DFT results

crystal & space group & theory & remark & alloy formation enthalpy from the Cm parent compounds Sn₂Si₄C₅Ge and Pb₂Si₄C₅Ge [meV/atom] \\
\hline
SnPbSi₄C₅Ge & Cm & LAK & doubtful: it includes the strain energy of another functional's geometry & 100.1 \\